DFT results

A Ga atom (with a share of the trapped electrons; neighbours O at 1.80 and 1.89 Å; nearest metal Ga at 2.46 Å; 3.21 Å from the defect) at interstitial H (charge -1; as a hydroxyl; nearest metals Zn at 2.4 Å, Ga at 2.5 Å, In at 2.5 Å, In at 2.8 Å and Ga at 3.2 Å) in low-density a-InGaZnO<sub>4</sub> model with ρ = 5.53 g·cm⁻³ was studied in r²SCAN (remark: a learned potential made the glass; metals trap two of the electrons, and in HSE06 such forms are almost never as stable as charge +1; includes a lasting rearrangement of the glass), where its gain ΔN<sub>s</sub> in sphere-integrated s-state occupation, referenced to the same atom in the defect-free system equals 0.20.